DFT results

Pd3P (Pnma) (+0.8% uniaxial strain along [010]) was studied in PET-OMAD-S (machine-learned potential), where its energy difference ΔE with respect to the unstrained lattice equals 0.420 meV atom⁻¹ and its uniaxial stress σ (positive in tension) equals 1.148 GPa.
SnSrSe2 (Fd-3m, no. 227) was studied in PBEsol (remark: doubtful: it includes the strain energy of another functional's geometry), where its formation energy from the elements equals -1.19 eV per atom.